Computed values

Q: What does HSE06 on r2SCAN geometries give for an O atom (bonded to 3 Ga; to 3 Ga and 1 Zn without the defect; 3.85 Å from the defect) at an O vacancy with one H 3.3 Å away (charge -1; as H on metal; the missing O was bonded to 2 Ga and 1 Zn; the metals nearest to the vacant site are In at 1.5 Å, Ga at 1.8 Å, Zn at 2.1 Å, In at 3.2 Å and Ga at 3.3 Å) in amorphous phase of In-Ga-Zn-O with 1:2:1 cation stoichiometry (remark: such values missed their lab check; a learned potential made the glass; metals trap two of the electrons, and in HSE06 such forms are almost never as stable as charge +1)?
A: The oxygen-17 quadrupolar coupling C_Q is 4.06 MHz.

Q: What does PBEsol on HSE06 geometries give for a complex of zirconium replacing aluminum and gallium replacing aluminum in w-aluminum nitride (charge 0, spin 1/2, about Cs symmetry, nucleus: Al with 4 N at 1.85 to 1.90 Å, 3.25 Å from the atom with the most spin, mean of 2 alike) (remark: the isotropic part lacks core polarization)?
A: The isotropic component of the aluminum-27 hyperfine interaction is 6.98 MHz and the ²⁷Al dipolar hyperfine coupling b (A_∥ = a_iso + 2b) is 0.79 MHz.

Q: What does DFT-r2SCAN give for the recoil ejection of CuBr from the surface of initially bare Cu(111), then modified (added Br: 13.7 per nm²) (kick along the outward normal to the group CuBr as a whole with ligands that it shared with its neighbours, which has 3 Cu-Br and 1 Br-Cu bonds to the surface and whose Cu lies 1.39 Å below the highest atom, 0.66 nm² cell at 0 K) (remark: this method missed its lab check on differences between elements' cohesive energies)?
A: The frozen-geometry removal energy E_rem of neutral CuBr is 3.75 eV.

Q: What does DFT-r2SCAN give for Y/Ti co-doped o-HfO2 (nonpolar Pbcn, 12.5 cation% Y, 6.25 cation% Ti, 3.12% of O sites vacant for charge compensation) (zero external stress, random alloy modelled by one Hf26Y4Ti2O62 SQS) (remark: not checked against measurements; the polar phase is strongly distorted)?
A: The E − E_Pca2_1 is 74.2 meV per formula unit.

Task: estimate the r2SCAN+rVV10 result for WCl5/freestanding 1L-MoS2 with V_S in the top S plane at a concentration of 1 per 16 sites of that plane (molecular adsorption, coverage 0.72 nm⁻²) (remark: at best metastable, as a reacted form is lower in r2SCAN+rVV10).
Answer: substrate deformation energy E_def,sub 0.02 eV, E(adsorbate in adsorbed geometry) − E(relaxed free adsorbate) 0.24 eV, interaction term of the adsorption energy, with adsorbate and surface in their deformed geometries -0.84 eV, nonlocal correlation contribution to the adsorption energy (dispersion) -0.52 eV, ΔZPE of adsorption 0.02 eV and top harmonic vibrational wavenumber of the adsorbate 410 cm-1

Q: What does DFT-PBEsol give for interstitial He in zinc-blende InP (F-43m) (in the lowest form on its migration path) (remark: a rival form or path lies close; the same calculation in r2SCAN missed its lab check)?
A: The diagonal component of the isotropic elastic dipole tensor, P_11 = P_22 = P_33 (charge state 0, positive for lattice expansion) is 1.6 eV.

Task: estimate the PBE0-D3(BJ)/SMD//B3LYP-D4 result for the wet-chemical oxidation by aqueous AcOOH of the Si-C bond of Si(OH)F2-CH2SiH3, a cluster representing SiC or SiCO (reactants plus 3 explicit H2O, etchant conc. 1 M, multistep oxidative route) (remark: this method missed its lab check).
Answer: overall free-energy barrier ΔG‡ (25 °C, largest climb from the reactants or any earlier minimum) 113.3 kJ mol⁻¹ and log10(k_Eyring/s⁻¹) per bond at 25 °C with 1 mol/L etchant -7.1

Q: What does rev-vdW-DF2 give for an ordered monolayer of the carboxylic acid C5H10O2 (R-COOH → RCOO* + H*, R = butyl, H* on a surface anion) on pristine RuO2(110) (areal density 5.1 nm⁻², 2-molecule supercell) (remark: this kind of calculation missed its lab check; r2SCAN+rVV10's magnetism here may be an artefact; not every molecule is bonded to the surface; protons moved, so the layer isn't quite the equation's product; without spin, though the layer may be magnetic)?
A: The monolayer thickness d between the uppermost atoms of the uncoated substrate and of the molecules, neglecting H is 6.8 Å.

Q: What does PBEsol on rescaled r2SCAN geometries give for a pair of hydrogen and oxygen interstitials in ruthenium aluminide (RuAl) (Pm-3m, No. 221) (CsCl structure type, 108 lattice sites, pair separation 3.76 Å, no common host nearest neighbours, H with 2 Ru and 2 Al nearest neighbours, O with 2 Al and 2 Ru) (remark: not checked against measurements)?
A: The E_bind (> 0 attractive, < 0 repulsive) is -0.080 eV.

Task: estimate the binary-encounter-Bethe (BEB) theory on G0W0 levels//ωB97X-D3(BJ) result for gaseous MoCl2(PMe3) (name: dichloro(trimethylphosphine)molybdenum) (remark: not checked against measurements).
Answer: total ionization cross section at an incident electron energy of 8 eV 0.0879 Å², total ionization cross section at an incident electron energy of 10 eV 0.724 Å², total ionization cross section at an incident electron energy of 12 eV 2.33 Å², total ionization cross section at an incident electron energy of 15 eV 5.99 Å², total ionization cross section at an incident electron energy of 20 eV 12.3 Å² and total ionization cross section at an incident electron energy of 30 eV 20.5 Å²

Task: estimate the r2SCAN+rVV10 result for platinum replacing aluminum in ordered Ga0.5Al0.5Sb (P-4m2, No. 115) (atomically ordered alloy).
Answer: Q_Bader(Pt), q = -2 -0.87 e

Q: What does G0W0@ωB97X-D3(BJ)//ωB97X-D3(BJ) give for gaseous ClF5 (name: chlorine pentafluoride)?
A: The vertical ionization energy from occupied level 1 (counted from the HOMO, degenerate levels as one) is 13.4 eV, the vertical ionization energy from occupied level 2 (counted from the HOMO, degenerate levels as one) is 15.2 eV, the vertical ionization energy from occupied level 3 (counted from the HOMO, degenerate levels as one) is 16.0 eV, the vertical ionization energy from occupied level 4 (counted from the HOMO, degenerate levels as one) is 16.6 eV, the vertical ionization energy from occupied level 5 (counted from the HOMO, degenerate levels as one) is 17.1 eV and the vertical ionization energy from occupied level 6 (counted from the HOMO, degenerate levels as one) is 18.4 eV.

Task: estimate the optB86b-vdW on r2SCAN geometries result for Be on Pt's site in PtAl2 (Fm-3m) (remark: not checked against measurements).
Answer: solution energy of Be relative to bulk Be and bulk Pt 2.66 eV

Task: estimate the HSE06-D3(BJ)//r2SCAN+rVV10 result for the etch step (*Si)(*SiH)Si(OH)2 + H2O(g) → (*Si)Si(OH)3 + *SiH2 (H2O breaking the Si-Si chain bond; once the site has reacted with 1 H2O) on Si(110), with one H on each top Si atom (1.25 nm² cell) (remark: r2SCAN+rVV10 missed its lab check on barriers).
Answer: activation energy from the adsorbed state 1.77 eV, saddle-point energy relative to the separated-reactant asymptote 1.31 eV and activation energy of the reverse reaction 1.50 eV

Q: What does ωB97M-V//ωB97X-D3(BJ) give for the gas-phase dissociation Ta(CH2SiMe3)Cl4⁺ → Ta(CH2SiMe3)Cl3 + Cl⁺ (remark: not checked against measurements; the ion is at best metastable)?
A: The D(0 K) is 7.70 eV.

Q: What does PBEsol + a Boltzmann size-effect model give for LaCu2Si2 (I4/mmm) (averaged over orientations, single crystal with fully diffuse surfaces) (remark: not checked against measurements; its bulk resistivity comes from a calculation that missed its lab check)?
A: The square-wire resistivity at 295 K and 5 nm linewidth is 41.3 μΩ-cm, the square-wire resistivity at 295 K and 10 nm linewidth is 26.6 μΩ-cm, the square-wire resistivity at 295 K and 20 nm linewidth is 19.1 μΩ-cm and the square-wire resistivity at 295 K and 50 nm linewidth is 14.6 μΩ-cm.

Task: estimate the PBEsol on HSE06 geometries result for silver replacing silicon in beta-silicon nitride (charge +1, spin 2, about Cs symmetry, nucleus: Si with 4 N at 1.71 to 1.76 Å, 1.76 Å from the atom with the most spin, the lower in axial coupling's size of 2 such) (remark: the ground state is unsure).
Answer: Voronoi spin population of the atom 0.010 electrons

Task: estimate the binary-encounter-Bethe (BEB) theory on Hartree-Fock orbitals with an ωB97M-V threshold result for gaseous CoCp(CO)(CNMe) (name: carbonyl(cyclopentadienyl)(methyl isocyanide)cobalt) (remark: not checked against measurements; its ionization threshold is unsure).
Answer: total ionization cross section at an incident electron energy of 50 eV 20.1 Å², total ionization cross section at an incident electron energy of 70 eV 22.0 Å², total ionization cross section at an incident electron energy of 100 eV 22.2 Å², total ionization cross section at an incident electron energy of 200 eV 18.6 Å², total ionization cross section at an incident electron energy of 500 eV 11.6 Å² and total ionization cross section at an incident electron energy of 1000 eV 7.19 Å²

Q: What does DFT-r2SCAN give for a pair of Mn atoms, each substituting for Ru, in ruthenium metal (Ru) (P63/mmc, No. 194) (96-site supercell, pair separation 2.67 Å, ideal site separation 2.65 Å, 4 common host neighbors, antiparallel spins)?
A: The relaxation volume change ΔV_rel on pairing is 0.1 Å^3, the largest displacement among the host lattice atoms is 0.01 Å, the Mn Bader charge is 0.66 e, the closest Mn-Ru contact is 2.64 Å and the distance of the manganese atom from its nominal lattice position is 0.01 Å.

Q: What does binary-encounter-Bethe (BEB) theory on G0W0 levels//ωB97X-D3(BJ) give for gaseous CoO(OH) (name: hydroxooxocobalt) (remark: not checked against measurements)?
A: The total ionization cross section at an incident electron energy of 100 eV is 7.24 Å², the total ionization cross section at an incident electron energy of 200 eV is 6.55 Å², the total ionization cross section at an incident electron energy of 500 eV is 4.38 Å² and the total ionization cross section at an incident electron energy of 1000 eV is 2.81 Å².

Task: estimate the r2SCAN + transition-state theory with r2SCAN vibrations result for molybdenum disilicide (MoSi2) (I4/mmm, No. 139) (0.2 at% Mo above stoichiometry) (remark: this method missed its lab check on diffusion in compounds; uses lower magnetic states in which it wasn't relaxed; may not be converged with the cell's size; a lower path may exist).
Answer: local Arrhenius slope −k_B ∂ln D/∂(1/T) at 300 °C for net-transport, non-tracer D of Mo within the basal plane 1.27 eV, log10 of the mass-transport (not tracer) diffusion coefficient of Mo in cm²/s at 100 °C in the basal plane -22.0, log10 of the mass-transport (not tracer) diffusion coefficient of Mo in cm²/s at 300 °C in the basal plane -16.0, log10 of the mass-transport (not tracer) diffusion coefficient of Mo in cm²/s at 400 °C in the basal plane -14.4, pre-exponential factor of the net-transport (non-tracer) diffusion coefficient of Mo in the basal plane 1e-05 cm²/s and activation volume for net-transport (non-tracer) diffusion of Mo in the basal plane 0.23 atomic volumes

Q: What does ωB97X-D3(BJ) give for the first-order saddle point on the gas-phase ligand-exchange pathway from Pt(CH2CHCH2)2 + Ga(CH3)3 to Pt(CH2CHCH2)(CH3) + Ga(CH2CHCH2)(CH3)2 (singlet reaction channel)?
A: The magnitude of ν_imag is 146 cm-1, the r_Pt–Ga (extra reactant–reactant bond) is 2.51 Å, the Pt-Ga Mayer bond order (extra bond between the reactants) is 0.33 and the total Hirshfeld charge of the reactant 1 fragment is 0.16 e.

Task: estimate the r2SCAN+rVV10 result for the reaction O-Ni(dmap)* + H2O → O-Ni(OH)* + Hdmap (co-reactant's ligand exchange; following O-H* + Ni(dmap)2 → O-Ni(dmap)* + Hdmap; the grafted Ni is bonded to one O of the surface; dmap = 1-dimethylamino-2-propoxo) on alpha-cristobalite SiO2 (101) surface, single silanol coverage 4.9 /nm² (1.63 nm² surface cell) (remark: not checked against measurements; the reference surface isn't in its lowest form; the reference surface relaxed to a lower form).
Answer: adsorption energy of the reactant before it reacts (negative values mean binding) -0.84 eV, energy of the separated products relative to the separated reactants 1.25 eV, pre-desorption reaction energy, from separated reactants to adsorbed products -0.34 eV and desorption energy E_des (gaseous product) 1.59 eV

Q: What does DFT-r2SCAN give for an extra Mn atom in organosilicate glass (SiCOH) with CH2 as a quarter of its bridges (in charge state 0, mean value across supercells) (remark: the glass is a bond-switching model)?
A: The Bader net charge q_B of Mn at the initial site of the migration path is 1.21 e, the N↑ − N↓ in the initial state of migration is 5 μB, the distance from Mn to its nearest atom at the start of migration is 1.68 Å and the initial-state strain energy of the glass matrix for migration is 4.92 eV.

Task: estimate the DD-PBE0 on HSE06 geometries result for cobalt replacing indium in cubic indium(III) oxide (charge -1, spin 3/2, on the In site with 6 O at a mean 2.19 Å, about C2 symmetry, nucleus: In with 6 O at 2.15 to 2.24 Å, 3.32 Å from the atom with the most spin, mean of 2 alike) (remark: the sign means little, as η is near 1).
Answer: quadrupolar coupling constant C_Q of ¹¹⁵In -94.6 MHz

Q: What does DFT (LDA) give for a perovskite BaZrO3 supercell of 8 formula units with 2 Ba replaced by Bi and another 1 Ba removed (stress-free P4mm structure, most stable ordering found, pseudocubic frame with a ≤ b ≤ c) (remark: not checked against measurements; includes local shifts around the defects)?
A: The site-averaged Zr polar displacement δ_a is 0.000 Å, the mean polar off-centring of zirconium along the b axis is 0.000 Å, the average polar displacement of Zr along c is 0.117 Å and the ionic dipole moment per unit volume from formal charges is 26.8 μC/cm².

Q: What does HSE06 on r2SCAN geometries give for an O atom (bonded to 4 In; 2.90 Å from the defect) at interstitial H (charge -1; as H on metal; nearest metals In at 1.9 Å, In at 1.9 Å, In at 3.1 Å, In at 3.3 Å and Zn at 3.4 Å) in amorphous In-Zn mixed oxide with a molar In-to-Zn ratio of 5:1 (remark: such values missed their lab check; a learned potential made the glass; usually not the lowest form at this charge)?
A: The oxygen-17 quadrupolar coupling C_Q is 2.28 MHz.

Q: What does RPBE ΔSCF on r2SCAN+rVV10 geometries give for a C atom (bonded to 3 H and C; one of 4 alike) of intact adsorbed SiH3(NiPr2) on bare W(110) (coverage 0.88 per nm²) (remark: not checked against measurements; partly dissociated, with a bond stretched by over 18%; at best metastable, as a reacted form is lower; the hole is probably overscreened in this small cell)?
A: The C 1s CLS (reference: C bonded to 3 H and C in SiH3(NiPr2) gas, adsorbate-free surface WF added) is -0.45 eV.

Task: estimate the rev-vdW-DF2 with spin-orbit coupling result for WS2 (6 layers, AbA CaC AbA CaC AbA BcB) (registry given bottom first, anions in caps) (remark: not checked against measurements).
Answer: vacuum-aligned VBM at Γ (upper-side vacuum) -5.421 eV, layer 1 character of the valence-band maximum (bottom layer = 1) 2 %, layer 2 character of the valence-band maximum (bottom layer = 1) 12 %, layer 3 character of the valence-band maximum (bottom layer = 1) 26 %, layer 4 character of the valence-band maximum (bottom layer = 1) 28 % and layer 5 character of the valence-band maximum (bottom layer = 1) 24 %

Q: What does DFT-r2SCAN give for an O atom (bonded to 2 In, 1 Ga and 1 Zn; 3.15 Å from the defect) at interstitial H (charge -1; as H on metal; nearest metals Zn at 1.7 Å, In at 1.8 Å, Ga at 2.8 Å, In at 3.3 Å and In at 3.4 Å) in amorphous phase of In-Ga-Zn-O with 4:1:1 cation stoichiometry (remark: such values missed their lab check; a learned potential made the glass; usually not the lowest form at this charge)?
A: The oxygen-17 quadrupolar coupling C_Q is -1.52 MHz and the η (EFG) is 0.63.

Q: What does LC-ωPBE-D3(BJ)/SMD//B3LYP-D4 give for the Si–N bond-breaking reaction between H2F3⁻ and a cluster mimicking silicon nitride (Si(NHSiH3)F2-NHSiH3) under aqueous conditions (with 3 extra explicit water molecules and 1 M etchant, via an associative route) (remark: this method missed its lab check; rough, as its top isn't a saddle; ωB97M-V's Si-N barriers are far below those from measured etch rates)?
A: The overall free-energy barrier ΔG‡ (25 °C, largest climb from the reactants or any earlier minimum) is 59.8 kJ mol⁻¹ and the log10(k_Eyring/s⁻¹) per bond at 25 °C with 1 mol/L etchant is 2.3.

Task: estimate the LAK on r2SCAN geometries result for an O atom (bonded to 1 In and 2 Ga; 2.85 Å from the defect) (the lower in coupling of 2 such) at an O vacancy holding two H (charge +2; as one H on metal and a hydroxyl; the missing O was bonded to 3 Ga; nearest metals Ga at 2.0 Å, Ga at 2.1 Å, Ga at 2.3 Å, Ga at 2.8 Å and Ga at 3.1 Å) in amorphous In-Ga mixed oxide with a molar In-to-Ga ratio of 1:2 (remark: such values missed their lab check; a learned potential made the glass).
Answer: oxygen-17 quadrupolar coupling C_Q 4.52 MHz